{"formula": "CsCl-type lanthanum monosulfide (100) surface", "xc": "DFT-r2SCAN", "electron work function [eV]": 2.95, "observed": "LaS (phase not stated): work function = 3.73 eV (1500 K, thermionic emission)"}
{"formula": "InP with 1.8×10¹⁴ cm⁻³ Mg at −0.165% strain", "xc": "VASP (r2SCAN)", "binding energy Eb [meV]": 36.5, "rms radial extent [nm]": 2.92, "carrier freeze-out point [K]": 54.5}
{"formula": "C15 CaIr₂", "xc": "DFT-r2SCAN", "magnetic moment per atom [μB/atom]": 0.15}
{"formula": "B2 RhSc (111) surface", "sg": "Pm-3m", "xc": "DFT-r2SCAN", "E_surf [J/m²]": 2.01}
{"formula": "NiPt2Zn3Sb3", "sg": "P3m1", "xc": "DFT-PBE", "cell volume per atom [Å3/atom]": 19.5}
{"formula": "AsS₂Sc₂Tl", "sg": "P-3m1", "xc": "DFT-r2SCAN", "calculated VBM–CBM gap [eV]": 0.50}
{"formula": "Ca3PCl3", "sg": "Pm-3m", "xc": "r2SCAN+rVV10", "shallow-donor binding energy in the hydrogenic effective-mass approximation [meV]": 120.29, "aB* of a hydrogen-like donor [Å]": 6.9, "total (electronic + ionic) dielectric constant ε0 for screening of a point charge": 9.1}
{"formula": "Ba3Ir4Sn4", "sg": "I-43m", "xc": "r2SCAN+rVV10", "density [g/cc]": 9.94, "E_compound − E_competing phases [meV/atom]": -11, "crystal binding energy relative to isolated atoms [eV atom⁻¹]": 5.19, "total DOS at the Fermi energy [per eV per atom]": 0.62}
{"formula": "CN|Si1Ge2Si1|H at +0.5% strain with 4×10¹² electrons per cm²", "xc": "VASP (PBE, rigid bands)", "Stark shift ΔEg [meV]": -64, "gate voltage Vg [V]": -2.70, "capacitance equivalent thickness [nm]": 1.95}
{"formula": "N₂OTi₂", "sg": "Iba2", "xc": "DFT-r2SCAN", "formation energy [eV atom⁻¹]": -2.14}
{"formula": "ZrN on 2.3 nm HfO2 and 0.7 nm SiO2, cap plane with 2 Al, oxygen plane with 3 vacant, contact plane with 4 vacant, second plane with 3 O", "xc": "PBEsol interface line-up with HSE06 oxide band edges", "WF_eff [eV]": 4.26}
{"formula": "Ag₂Cd₃Cl₈ (0001) surface", "sg": "R-3m", "case": "alt. termination", "xc": "r2SCAN+rVV10", "E_surf [J/m²]": 0.12}
{"formula": "BGa₃Nb₂Zr₃ (10-10) surface", "sg": "P6₃/mcm", "xc": "DFT-r2SCAN", "electron work function [eV]": 4.96}
{"formula": "CuGa", "sg": "P4/mmm", "xc": "DFT-r2SCAN", "formation energy [eV atom⁻¹]": 0.00}
{"formula": "BaCaPt", "sg": "I4/mmm", "xc": "DFT-PBE", "density [g/cc]": 6.53, "E_compound − E_competing phases [meV/atom]": 54, "crystal binding energy relative to isolated atoms [eV atom⁻¹]": 3.75, "total DOS at the Fermi energy [per eV per atom]": 0.44}
{"formula": "AuIn2 (C1) at In richness 0.8", "xc": "PBE surface energies in the Wulff construction", "area fraction of {100} facets [%]": 12.4}
{"formula": "Ga₃InSb₄/GaSb (cation first, ε = +0% in GaSb)", "xc": "DFT-PBEsol", "magnitude of the barrier-layer strain εb [%]": 1.64}
{"formula": "GaP–37% GaAs solid solution with 10^19.15 cm⁻³ Be doping, grown at 950 °C (anion share 0.4)", "xc": "HSE (33% exact exchange) defect and phase energies in mass action", "supersaturation Δμ [eV]": -0.214}
{"formula": "GdBC", "sg": "P-6m2", "case": "face: (0 0 1)", "xc": "r2SCAN, with faces that PET-OMat relaxed and DFT didn't", "nanoparticle formation energy at a size of 5 nm, from slabs relaxed only with a machine-learned interatomic potential [eV atom⁻¹]": -0.237}
{"formula": "Zn-doped GaSe (10^16.65 cm⁻³) grown at 900 °C with an anion share of 0.8", "xc": "VASP (PBEsol with hybrid band edges)", "remark": "an upper limit", "log₁₀ of the valence-band hole concentration in cm⁻³": 0.0000}
{"formula": "AsLaNi (10-12) surface", "sg": "P-6m2", "case": "non-spin-polarized", "xc": "DFT-PBE", "E_surf [J/m²]": 1.16}
{"formula": "magnesium pyrovanadate", "sg": "C2/m", "xc": "DFT-r2SCAN", "electron self-trapping energy [eV]": 0.72, "electron polaron level below the CBM [eV]": 1.65}
{"formula": "Cu₂GeI₄", "sg": "P2/m", "xc": "DD-r2SCANH with spin-orbit coupling", "calculated VBM–CBM gap [eV]": 2.82}
{"formula": "Cu₄InMg", "sg": "F-43m", "xc": "DFT-r2SCAN", "cell volume per atom [Å3/atom]": 14.2}
{"formula": "polonium dioxide", "sg": "Fm-3m", "xc": "r2SCAN+rVV10", "magnetic moment per atom [μB/atom]": 0.00}
{"formula": "Pt3Cu2Zn", "sg": "P-3m1", "case": "neutral Zn vacancy", "xc": "DFT-r2SCAN", "ΔM_tot per vacancy [μB]": 0.00}
{"formula": "La₂LuMg (110) surface", "sg": "Fm-3m", "xc": "DFT-r2SCAN", "electron work function [eV]": 3.20}
{"formula": "As₂Au₃K₃", "sg": "R-3m", "xc": "r2SCAN+rVV10", "formation energy [eV atom⁻¹]": -0.54}
{"formula": "Cu3Au-type PbPt₃ (111) surface", "xc": "r2SCAN+rVV10", "E_surf [J/m²]": 1.40}
{"formula": "GdPt2", "sg": "Fd-3m", "case": "interstitial H", "xc": "DFT-r2SCAN", "binding energy Eb of one inserted H atom [eV]": -0.34, "change in cell volume induced by one extra hydrogen atom [Å^3]": 4.3, "net spin moment change of the simulation cell after inserting one hydrogen atom [μB]": 0.25}
{"formula": "Tl-1201 (CuO₅Sr₂Tl)", "xc": "DFT-r2SCAN", "formation energy [eV atom⁻¹]": -1.80}
{"formula": "AcNiGe2", "sg": "Cmcm", "case": "(061) surface, no spin", "xc": "DFT-r2SCAN", "electron work function [eV]": 3.48}